DFT results

AuGaAl (F-43m)
functional: r2SCAN
D_calc: 8.90 g/cm³
decomposition energy (negative if stable): 3 meV atom⁻¹
cohesive energy Ec: 3.64 eV per atom
electronic DOS g(EF): 0.28 per eV per atom

CsLiZn₂Br₆ (#140)
functional: r²SCAN+rVV10
cell volume per atom: 34.6 Å3/atom

Ca5Pt3Au2 (Cmcm)
functional: r2SCAN
magnetic moment: 0.00 μB per atom

Cs₂SiAs₂ (#72)
functional: HSEsol
magnetic moment: 0.00 μB per atom